First-principles data

Calculations on La_Zr in monoclinic zirconium(IV) oxide (M_tot = 2 μ_B at q = +1, M_tot = 1 μ_B at q = 0) with HISS (remark: the same atoms are lower as another defect; the host also self-traps holes; such values missed their lab check) yield a vertical photoionization energy for hole emission from charge state +1 of 2.22 eV.
Calculations on vanadium (V, which isn't a vacancy) on La's site in hexagonal La2O3 [P-3m1] (net spin 1 μB at charge +3 and 0 μB at charge +2) with HSE06 (remark: the host also self-traps holes; such energies were too low in their lab check) yield a vertical photoionization energy for hole emission from charge state +3 of 1.66 eV.
Calculations on interstitial C next to interstitial O in 4H-SiC [P63mc] (net spin 1 μB at charge -1 and 0 μB at charge -2) with HSE06 (remark: such energies were too low in their lab check) yield a vertical photoionization energy for electron emission from charge state -2 of 1.04 eV and a vertical emission energy for recombination of a valence band hole with the defect in charge state -2 of 2.11 eV.
With r2SCAN, we obtain for the F_O-V_In associate in bixbyite diindium trioxide (indium site having 6 oxygen neighbours, mean distance 2.19 Å, excess of spin-up over spin-down worth 1 μB at charge -1 and 0 μB at charge -2) (remark: one charge is never the lowest (negative U); such energies were too low in their lab check) a vertical photoionization energy for electron emission from charge state -2 of 1.16 eV.
Calculations on the Ge_Al-V_N associate in aluminium nitride (AlN) (spin-polarized, total moment 1 μB at charge state -1 and 0 μB at charge state -2, not the lowest-energy structure but a metastable one at charge state -2) with r2SCAN (remark: one charge is never the lowest (negative U); a lower electronic state was found; such energies were too low in their lab check) yield a vertical photoionization energy for electron emission from charge state -2 of 1.21 eV and a vertical emission energy for recombination of a valence band hole with the defect in charge state -2 of 3.69 eV.
Calculations on B on Be's site in wurtzite BeO [P63mc] (net spin 0 μB at charge -3 and 1 μB at charge -4, in a metastable form at charge -3) with r2SCAN (remark: the same atoms are lower as another defect; an unsure charge correction; such energies were too low in their lab check) yield a vertical photoionization energy for electron emission from charge state -4 of 2.55 eV and a vertical emission energy for recombination of a valence band hole with the defect in charge state -4 of 6.00 eV.
Calculations on Cu_Al in rhombohedral lanthanum aluminium oxide [R3̄c] (M_tot = 1 μ_B at q = -1, M_tot = 0 μ_B at q = -2) with HSE06 (remark: such energies were too low in their lab check) yield a vertical photoionization energy for electron emission from charge state -2 of 2.38 eV, a vertical emission energy for recombination of a valence band hole with the defect in charge state -2 of 3.08 eV and a vertical photoionization energy for hole emission from charge state -1 of 5.45 eV.
Calculations on Si on Hf's site in HfZrO4 [Pc] (net spin 0 μB at charge 0 and 1 μB at charge -1, in a metastable form at charge -1) with r2SCAN (remark: it has rearranged away from the named sites; such energies were too low in their lab check) yield a vertical photoionization energy for electron emission from charge state -1 of 1.04 eV.
Calculations on Tc on Zn's site in wurtzite ZnO [P63mc] (net spin 3 μB at charge +2 and 4 μB at charge +1, in a metastable form at charge +2) with DD-r²SCAN (remark: such values missed their lab check) yield a vertical photoionization energy for electron emission from charge state +1 of 2.36 eV and a vertical emission energy for recombination of a valence band hole with the defect in charge state +1 of 0.99 eV.
Calculations on the C_Si-Clᵢ associate in elemental silicon (Si) (spin-polarized, total moment 1 μB at charge state 0 and 0 μB at charge state -1, not the lowest-energy structure but a metastable one at charge state -1) with DD-r²SCAN (remark: one charge would lose its carrier to a band; such values missed their lab check) yield a vertical photoionization energy for electron emission from charge state -1 of 0.09 eV and a vertical emission energy for recombination of a valence band hole with the defect in charge state -1 of 1.06 eV.
With HISS, we obtain for the Sn_Hf-Hᵢ associate in monoclinic hafnium(IV) oxide (spin-polarized, total moment 0 μB at charge state -1 and 1 μB at charge state -2, not the lowest-energy structure but a metastable one at charge state -1) (remark: one charge is never the lowest (negative U); the pair isn't bound at some charges; such values missed their lab check) a vertical photoionization energy for electron emission from charge state -2 of 2.50 eV.
Calculations on V_O in α-quartz germanium(IV) oxide (M_tot = 0 μ_B at q = +2, M_tot = 1 μ_B at q = +1) with r2SCAN (remark: one charge is never the lowest (negative U); such energies were too low in their lab check) yield a vertical photoionization energy for electron emission from charge state +1 of 4.03 eV and a vertical emission energy for recombination of a valence band hole with the defect in charge state +1 of 0.19 eV.